{"formula": "amorphous SiO2 slab bearing 4.1 OH per square nanometer of surface", "case": "band of the symmetric C-H stretch of CH3 bonded to C (2 modes per cell) at the reacting site after the step O-H* + Hf(NEtMe)4 → O-Hf(NEtMe)3* + HNEtMe, computational cell 1.5 nm² in area", "xc": "rev-vdW-DF2", "remark": "such values missed their lab check in r2SCAN+rVV10; one small patch, and a learned potential made the glass; the product may have lower forms", "harmonic band position averaged over modes with intensities as weights [cm-1]": 2945}
{"formula": "otherwise H-covered Si(001)-2×1", "case": "band of the bend of GeH bonded to three Si (2 modes per cell) at the reacting site after the step Cl* + H* → HCl(g) (with one atom from each of two neighbouring top atoms that aren't dimerised (SiH-Cl and GeH-H); each site atom also has an outer H), 2.4 nm² cell", "xc": "r²SCAN+rVV10", "remark": "the product may have lower forms", "harmonic band position averaged over modes with intensities as weights [cm-1]": 569, "harmonic wavenumber after deuteration (H → D) [cm-1]": 406}